Q: What does r2SCAN+rVV10 give for a surface Ti atom (bonded to 7 Si, and to O of the adsorbate; 0.1 Å below the adsorbate-free surface's top heavy atom) beside reacted O3 (split into 3 × O (on Si and Ti)) on clean (001) face of TiSi2 in the C54 structure (0.64 nm⁻² coverage) (remark: the thin slab distorts; the surface is metastable, as it has a lower form; other products may be lower)?
A: The d_min(Ti–Si) is 2.52 Å, the max. Ti-Si bond distance is 2.75 Å and the interatomic distance of the Ti-O bond (substrate to adsorbate) is 2.17 Å.